Calculated properties

compound & symmetry & case & theory & remark & result \\
\hline
gas-phase reaction As(OEt)3 + HF → AsF(OEt)2 + EtOH & - & - & r²SCAN-D4//PBE0-D3(BJ) & not checked against measurements & ΔrH(298 K) -31.4 kJ mol⁻¹ \\
Nb & #229 & mixed-character (71°) 1/2⟨111⟩ dislocation, dislocation with b = 1/2⟨111⟩ lying along ⟨111⟩ in the (110) slip plane, periodic dipole model, 23 Å between cores & GGA-PBEsol & not checked against measurements & E$_c$ at r$_0$ = b 0.352 eV/Å; E$_{core}$ + E$_{el}$ per unit length of dislocation 0.620 eV/Å; pre-logarithmic factor of the dislocation elastic energy 0.165 eV/Å; excess volume per unit length, ΔV/L 1.4 Å³/Å \\
gas-phase reaction CH3C(CH2)OH → CH3C(CH2)O + H & - & - & a collision-limit estimate on PBE0-D3(BJ) with Lindemann falloff & not checked against measurements & log k upper limit (base 10, k in s⁻¹) at 300 °C and 100 Pa N$_2$ -13.8 \\
3C-SiC & #216 & Zn at an interstitial site, charge state +2, free-carrier scattering neglected, defect concentration 1 × 10²⁰ cm⁻³ & r²SCAN + T-matrix and Boltzmann transport & this method missed its lab check on dopants that give free carriers; the defect's scattering is probably a little low; may not be converged in the phonon mesh & relative reduction in κ$_{ph}$ (300 K) 59 %; excess thermal resistivity at 300 K 2.8 m K/kW \\
LiRhGa2 & Fm-3m & r2SCAN structure & r²SCAN+SOC & - & ballistic-limit conductance per cross-sectional area, current crossing the (001) plane 0.922 ×10¹⁵ S/m²; ballistic-limit conductance per cross-sectional area, current crossing the (110) plane 0.885 ×10¹⁵ S/m²; ballistic-limit conductance per cross-sectional area, current crossing the (111) plane 0.919 ×10¹⁵ S/m² \\
one V atom on a free-standing octahedral (1T) HfSe$_2$ monolayer missing one Se atom from the upper face and a nearest Se atom from the lower face & - & at its landing site & r²SCAN+rVV10 & the spin state depends on the k-mesh & Hirshfeld moment on V 3.03 μB; net spin moment 1 μB \\
Mg and Ta co-doped wurtzite GaN (8.33% and 4.17% of cation sites, respectively) & - & fully relaxed, single Ga$_{42}$Mg$_4$Ta$_2$N$_{48}$ SQS & r²SCAN & not checked against measurements & c-axis longitudinal speed of sound under open-circuit conditions 7.70 km s⁻¹ \\
amorphous oxide with a metal composition of In:Ga:Zn = 5:1:3 & - & O atom (bonded to 2 In, 1 Ga and 1 Zn at 1.87 to 2.51 Å), no defects, quench #3 & LAK on r²SCAN geometries & such values missed their lab check; a learned potential made the glass & C_Q(¹⁷O) -2.57 MHz \\